Computed values

With r2SCAN+rVV10, we obtain for La₅BiS₄ (I4/mmm) a plasma frequency of 4.22 eV, a rms Fermi velocity of 6.32 ×10⁵ m/s, a resistivity times mean free path of 18.3 ×10⁻¹⁶ Ω m², a lowest plasma frequency of 3.94 eV, a highest plasma frequency of 4.36 eV and a resistivity times mean free path along best axis of 16.4 ×10⁻¹⁶ Ω m².
Calculations on Bi₃Sb₂Te₂ (C2/m) with r2SCAN+rVV10 yield a plasma frequency of 2.79 eV, a rms Fermi velocity of 6.55 ×10⁵ m/s, a resistivity times mean free path of 43.0 ×10⁻¹⁶ Ω m², a lowest plasma frequency of 1.66 eV, a highest plasma frequency of 3.55 eV and a resistivity times mean free path along best axis of 29.2 ×10⁻¹⁶ Ω m².
Calculations on Pd₅IrSe₁₂ (C2/m) with r2SCAN+rVV10 yield a plasma frequency of 1.98 eV, a rms Fermi velocity of 3.89 ×10⁵ m/s, a resistivity times mean free path of 52.3 ×10⁻¹⁶ Ω m², a lowest plasma frequency of 1.54 eV, a highest plasma frequency of 2.19 eV and a resistivity times mean free path along best axis of 43.4 ×10⁻¹⁶ Ω m².
With r²SCAN, we obtain for In₁₂GaSn₃ (P4/mmm) a plasma frequency of 8.61 eV, a rms Fermi velocity of 13.1 ×10⁵ m/s, a resistivity times mean free path of 9.14 ×10⁻¹⁶ Ω m², a lowest plasma frequency of 7.84 eV, a highest plasma frequency of 8.97 eV and a resistivity times mean free path along best axis of 8.47 ×10⁻¹⁶ Ω m².
With r²SCAN, we obtain for Y₂FeIr₂ (Immm) a plasma frequency of 2.94 eV, a rms Fermi velocity of 3.27 ×10⁵ m/s, a resistivity times mean free path of 20.8 ×10⁻¹⁶ Ω m², a lowest plasma frequency of 2.47 eV, a highest plasma frequency of 3.46 eV and a resistivity times mean free path along best axis of 15.0 ×10⁻¹⁶ Ω m².
Calculations on YMg5Pt (Cmcm) with r²SCAN yield a plasma frequency of 4.22 eV, a rms Fermi velocity of 6.14 ×10⁵ m/s, a resistivity times mean free path of 18.2 ×10⁻¹⁶ Ω m², a lowest plasma frequency of 3.14 eV, a highest plasma frequency of 5.47 eV and a resistivity times mean free path along best axis of 11.3 ×10⁻¹⁶ Ω m².
Calculations on Ti₂Pd₉Au (P4/mmm) with r²SCAN yield a plasma frequency of 3.75 eV, a rms Fermi velocity of 4.03 ×10⁵ m/s, a resistivity times mean free path of 17.0 ×10⁻¹⁶ Ω m², a lowest plasma frequency of 2.28 eV, a highest plasma frequency of 4.30 eV and a resistivity times mean free path along best axis of 13.6 ×10⁻¹⁶ Ω m².
Calculations on CrFe₄Co (P4/mmm) with r²SCAN yield a plasma frequency of 4.09 eV, a rms Fermi velocity of 3.29 ×10⁵ m/s, a resistivity times mean free path of 10.9 ×10⁻¹⁶ Ω m², a lowest plasma frequency of 3.49 eV, a highest plasma frequency of 4.36 eV and a resistivity times mean free path along best axis of 9.43 ×10⁻¹⁶ Ω m².
With r²SCAN, we obtain for Ba₂Au₃Zn₄Bi (P-4m2) a plasma frequency of 3.39 eV, a rms Fermi velocity of 5.22 ×10⁵ m/s, a resistivity times mean free path of 24.8 ×10⁻¹⁶ Ω m², a lowest plasma frequency of 1.61 eV, a highest plasma frequency of 3.99 eV and a resistivity times mean free path along best axis of 18.1 ×10⁻¹⁶ Ω m².
Calculations on YMg₁₄Ni (Amm2) with r²SCAN yield a plasma frequency of 4.10 eV, a rms Fermi velocity of 5.86 ×10⁵ m/s, a resistivity times mean free path of 18.6 ×10⁻¹⁶ Ω m², a lowest plasma frequency of 3.14 eV, a highest plasma frequency of 4.62 eV and a resistivity times mean free path along best axis of 15.1 ×10⁻¹⁶ Ω m².
Calculations on Sr₂NiZn₆ (P-3m1) with r²SCAN yield a plasma frequency of 4.46 eV, a rms Fermi velocity of 5.77 ×10⁵ m/s, a resistivity times mean free path of 15.2 ×10⁻¹⁶ Ω m², a lowest plasma frequency of 4.24 eV, a highest plasma frequency of 4.57 eV and a resistivity times mean free path along best axis of 14.6 ×10⁻¹⁶ Ω m².
With r²SCAN, we obtain for Ti3Pt4 (R-3) a plasma frequency of 2.35 eV, a rms Fermi velocity of 2.29 ×10⁵ m/s, a resistivity times mean free path of 21.6 ×10⁻¹⁶ Ω m², a lowest plasma frequency of 2.10 eV, a highest plasma frequency of 2.79 eV and a resistivity times mean free path along best axis of 16.0 ×10⁻¹⁶ Ω m².
With r2SCAN+U+rVV10, we obtain for TlCrBrCl₂ (P4/mmm) a plasma frequency of 2.35 eV, a rms Fermi velocity of 5.67 ×10⁵ m/s, a resistivity times mean free path of 53.0 ×10⁻¹⁶ Ω m², a lowest plasma frequency of 2.32 eV, a highest plasma frequency of 2.41 eV and a resistivity times mean free path along best axis of 51.9 ×10⁻¹⁶ Ω m².
Calculations on Zr₄Mo₃ (P6/mmm) with r²SCAN yield a plasma frequency of 4.17 eV, a rms Fermi velocity of 3.69 ×10⁵ m/s, a resistivity times mean free path of 11.4 ×10⁻¹⁶ Ω m², a lowest plasma frequency of 3.64 eV, a highest plasma frequency of 4.41 eV and a resistivity times mean free path along best axis of 10.9 ×10⁻¹⁶ Ω m².
Calculations on Mg₆GaAl (Amm2) with r²SCAN yield a plasma frequency of 6.62 eV, a rms Fermi velocity of 9.32 ×10⁵ m/s, a resistivity times mean free path of 11.0 ×10⁻¹⁶ Ω m², a lowest plasma frequency of 6.41 eV, a highest plasma frequency of 6.77 eV and a resistivity times mean free path along best axis of 10.7 ×10⁻¹⁶ Ω m².
Calculations on Nb₆PtAl (Pm-3) with r²SCAN yield a plasma frequency of 3.18 eV, a rms Fermi velocity of 2.27 ×10⁵ m/s, a resistivity times mean free path of 12.5 ×10⁻¹⁶ Ω m² and a spin polarisation of current of -4 %.
With r²SCAN, we obtain for Y₂Rh₃Zn (R-3m) a plasma frequency of 4.15 eV, a rms Fermi velocity of 4.36 ×10⁵ m/s, a resistivity times mean free path of 13.7 ×10⁻¹⁶ Ω m², a lowest plasma frequency of 3.89 eV, a highest plasma frequency of 4.62 eV and a resistivity times mean free path along best axis of 11.8 ×10⁻¹⁶ Ω m².
With r²SCAN, we obtain for Ca₂Au₉Zn₃ (C222) a plasma frequency of 5.17 eV, a rms Fermi velocity of 8.76 ×10⁵ m/s, a resistivity times mean free path of 17.1 ×10⁻¹⁶ Ω m², a lowest plasma frequency of 5.06 eV, a highest plasma frequency of 5.31 eV and a resistivity times mean free path along best axis of 16.1 ×10⁻¹⁶ Ω m².
With r²SCAN, we obtain for MgHf₂Zr (P4mm) a plasma frequency of 3.73 eV, a rms Fermi velocity of 3.50 ×10⁵ m/s, a resistivity times mean free path of 13.6 ×10⁻¹⁶ Ω m², a lowest plasma frequency of 3.36 eV, a highest plasma frequency of 3.91 eV and a resistivity times mean free path along best axis of 11.9 ×10⁻¹⁶ Ω m².
Calculations on Ca₃Zn₈Ga₃ (Immm) with r²SCAN yield a plasma frequency of 4.68 eV, a rms Fermi velocity of 6.58 ×10⁵ m/s, a resistivity times mean free path of 16.0 ×10⁻¹⁶ Ω m², a lowest plasma frequency of 4.05 eV, a highest plasma frequency of 5.70 eV and a resistivity times mean free path along best axis of 11.1 ×10⁻¹⁶ Ω m².
Calculations on Y₃Ag₂Al₃ (Cmcm) with r²SCAN yield a plasma frequency of 2.89 eV, a rms Fermi velocity of 3.56 ×10⁵ m/s, a resistivity times mean free path of 22.6 ×10⁻¹⁶ Ω m², a lowest plasma frequency of 2.14 eV, a highest plasma frequency of 3.60 eV and a resistivity times mean free path along best axis of 14.8 ×10⁻¹⁶ Ω m².
Calculations on TaV₂Ru (F-43m) with r²SCAN yield a plasma frequency of 4.92 eV, a rms Fermi velocity of 5.02 ×10⁵ m/s, a resistivity times mean free path of 10.9 ×10⁻¹⁶ Ω m² and a spin polarisation of current of -46 %.
Calculations on CaLaNiFeO₆ (Pc) with r2SCAN+U yield a plasma frequency of 0.46 eV, a rms Fermi velocity of 1.81 ×10⁵ m/s, a resistivity times mean free path of 462 ×10⁻¹⁶ Ω m², a lowest plasma frequency of 0.42 eV, a highest plasma frequency of 0.50 eV and a resistivity times mean free path along best axis of 406 ×10⁻¹⁶ Ω m².
Calculations on Ba2Au7Ga12 (P-3) with r²SCAN yield a plasma frequency of 4.09 eV, a rms Fermi velocity of 5.91 ×10⁵ m/s, a resistivity times mean free path of 18.4 ×10⁻¹⁶ Ω m², a lowest plasma frequency of 3.83 eV, a highest plasma frequency of 4.56 eV and a resistivity times mean free path along best axis of 15.1 ×10⁻¹⁶ Ω m².
Calculations on CoAuGe₂ (R-3m) with r²SCAN yield a plasma frequency of 3.64 eV, a rms Fermi velocity of 4.68 ×10⁵ m/s, a resistivity times mean free path of 20.4 ×10⁻¹⁶ Ω m², a lowest plasma frequency of 1.06 eV, a highest plasma frequency of 4.39 eV and a resistivity times mean free path along best axis of 14.3 ×10⁻¹⁶ Ω m².
With r2SCAN+rVV10, we obtain for SrLaPt (Pmmn) a plasma frequency of 3.23 eV, a rms Fermi velocity of 4.43 ×10⁵ m/s, a resistivity times mean free path of 22.3 ×10⁻¹⁶ Ω m², a lowest plasma frequency of 2.62 eV, a highest plasma frequency of 3.74 eV and a resistivity times mean free path along best axis of 17.7 ×10⁻¹⁶ Ω m².
With r²SCAN, we obtain for SrNb₅O₈ (P4/m) a plasma frequency of 2.37 eV, a rms Fermi velocity of 4.66 ×10⁵ m/s, a resistivity times mean free path of 42.1 ×10⁻¹⁶ Ω m², a lowest plasma frequency of 2.17 eV, a highest plasma frequency of 2.73 eV and a resistivity times mean free path along best axis of 36.9 ×10⁻¹⁶ Ω m².
With r²SCAN, we obtain for Sc₆Pt₅In (Cmmm) a plasma frequency of 4.72 eV, a rms Fermi velocity of 5.33 ×10⁵ m/s, a resistivity times mean free path of 12.4 ×10⁻¹⁶ Ω m², a lowest plasma frequency of 4.42 eV, a highest plasma frequency of 5.13 eV and a resistivity times mean free path along best axis of 10.6 ×10⁻¹⁶ Ω m².
Calculations on Ta2Nb3B6 (Cmmm) with r²SCAN yield a plasma frequency of 5.00 eV, a rms Fermi velocity of 6.36 ×10⁵ m/s, a resistivity times mean free path of 13.2 ×10⁻¹⁶ Ω m², a lowest plasma frequency of 4.69 eV, a highest plasma frequency of 5.29 eV and a resistivity times mean free path along best axis of 11.6 ×10⁻¹⁶ Ω m².
With r²SCAN, we obtain for Ba2PdScO6 (Fm-3m) a plasma frequency of 1.49 eV, a rms Fermi velocity of 1.55 ×10⁵ m/s, a resistivity times mean free path of 35.4 ×10⁻¹⁶ Ω m² and a spin polarisation of current of -100 %.
With r²SCAN, we obtain for La₃Y₂In₃ (Immm) a plasma frequency of 2.55 eV, a rms Fermi velocity of 2.54 ×10⁵ m/s, a resistivity times mean free path of 21.6 ×10⁻¹⁶ Ω m², a lowest plasma frequency of 1.58 eV, a highest plasma frequency of 2.98 eV and a resistivity times mean free path along best axis of 16.6 ×10⁻¹⁶ Ω m².
With r²SCAN, we obtain for BaAg₂In₂ (Pnma) a plasma frequency of 3.46 eV, a rms Fermi velocity of 4.51 ×10⁵ m/s, a resistivity times mean free path of 20.4 ×10⁻¹⁶ Ω m², a lowest plasma frequency of 2.66 eV, a highest plasma frequency of 4.28 eV and a resistivity times mean free path along best axis of 13.6 ×10⁻¹⁶ Ω m².